Calculated properties

tetragonal Hf$_5$Zn$_4$In (P4/mmm, tetragonal) was studied in r2SCAN meta-GGA, where its nearest-neighbour Hf–Zn distance equals 2.83 angstrom and its nearest-neighbour Hf–In distance equals 3.08 angstrom. Within r2SCAN meta-GGA, triclinic Mg$_2$AlSi$_2$ (P-1, triclinic) is found to have a smallest silicon–silicon separation d$_{min}$ of 2.40 angstrom, a nearest-neighbour Al–Si distance of 2.52 angstrom and a nearest-neighbour Mg–Si distance of 2.72 angstrom. monoclinic K$_2$YScS$_4$ (P2/m, monoclinic) was studied in r2SCAN meta-GGA, where its nearest-neighbour Sc–S distance equals 2.64 angstrom, its nearest-neighbour Y–S distance equals 2.74 angstrom and its nearest-neighbour K–S distance equals 3.13 angstrom. orthorhombic NiRh$_2$ (Pmmm, orthorhombic) was studied in r2SCAN meta-GGA, where its smallest nickel–nickel separation d$_{min}$ equals 2.53 angstrom and its smallest rhodium–rhodium separation d$_{min}$ equals 2.58 angstrom. Within r2SCAN meta-GGA, tetragonal CoPt$_4$Be (P4/mmm, tetragonal) is found to have a nearest-neighbour Pt–Be distance of 2.41 angstrom and a nearest-neighbour Co–Pt distance of 2.62 angstrom. Within r2SCAN+rVV10, BaCaZnTe3 (Cmcm) is found to have a nearest-neighbour Zn–Te distance of 2.64 angstrom, a nearest-neighbour Ca–Te distance of 3.11 angstrom and a nearest-neighbour Ba–Te distance of 3.51 angstrom. tetragonal Nb$_2$Co$_2$Zn (P4/mbm, tetragonal) was studied in r2SCAN meta-GGA, where its nearest-neighbour Nb–Co distance equals 2.46 angstrom and its nearest-neighbour Co–Zn distance equals 2.71 angstrom. trigonal Ti$_3$SiCN (P-3m1, trigonal) was studied in r2SCAN meta-GGA, where its nearest-neighbour Ti–C distance equals 2.08 angstrom, its nearest-neighbour Ti–N distance equals 2.10 angstrom and its nearest-neighbour Ti–Si distance equals 2.66 angstrom. Within r2SCAN+rVV10, rhombohedral Mg$_7$SBr$_{12}$ (R-3, rhombohedral) is found to have a nearest-neighbour Mg–Br distance of 2.61 angstrom and a nearest-neighbour Mg–S distance of 2.65 angstrom. Within r2SCAN meta-GGA, orthorhombic GdYRh$_2$Ga (Imm2, orthorhombic) is found to have a nearest-neighbour Rh–Ga distance of 2.56 angstrom, a nearest-neighbour Gd–Rh distance of 2.90 angstrom and a nearest-neighbour Y–Rh distance of 2.91 angstrom. hexagonal Hf$_4$C$_2$BiSe (P-6m2, hexagonal) was studied in r2SCAN meta-GGA, where its nearest-neighbour Hf–C distance equals 2.30 angstrom, its nearest-neighbour Hf–Se distance equals 2.77 angstrom and its nearest-neighbour Hf–Bi distance equals 3.09 angstrom. Within r2SCAN meta-GGA, BaAuInSn2 (I4mm) is found to have a nearest-neighbour Au–In distance of 2.71 angstrom, a nearest-neighbour Au–Sn distance of 2.81 angstrom and a nearest-neighbour Ba–In distance of 3.71 angstrom.